* SrCaMo2O8 in I-4m2, W on the Mo site (W_{Mo}) (site 1 of 2), 1 in 8: r²SCAN (remark: doubtful: two programs disagree under PBEsol) ΔE_sub -0.66 eV
* Mo12NiPtGa2 in Fm-3: GGA-PBEsol heat of formation -0.12 eV per atom
* Hf2PdSi2 in C2/m, (100) surface plane, 13.4 Å film: r2SCAN-L N(E) within ~0.2 eV of EF 0.475 states/eV per atom
* Zr2Ni2Au in P4/mbm, (101) surface plane, 10.4 Å film: HSE vacuum work function 3.43 eV
* Nb2Sn in I4/mmm, (001) surface plane, 4.5 Å film: GGA-PBEsol N(E) within ~0.2 eV of EF 1.254 states/eV per atom
* Co5GaAl4 in P4/mmm: HSE N(E) within ~0.2 eV of EF 0.230 states/eV per atom
* BaH4O2I2 in C2/c, Te on the I site (Te_{I}), 1 in 8: r2SCAN+rVV10 (remark: doubtful: it includes the strain energy of another functional's geometry) ΔE_sub 2.55 eV
* MgCdS2 in Cm: HSE (remark: doubtful: it includes the strain energy of another functional's geometry) heat of formation -1.14 eV per atom
* MnGaGe in P4/nmm: PBEsol+DMFT max. long-lived d moment (PM state) 2.471 μ_B, instantaneous d-shell moment (maximum over sites) 2.943 μ_B
* HfRhPdSn in F-43m, (110) surface, 4.6 Å film: HSE03 N(E) within ~0.2 eV of EF 0.592 states/eV per atom
* LaPd2SbP in P4/nmm: PET-OMat-S (machine-learned potential) (remark: without LO-TO splitting) highest-frequency Γ mode without LO–TO splitting 287 cm^-1
* Au8Al in I4/mmm: GGA-PBEsol calculated bandgap 0.00 eV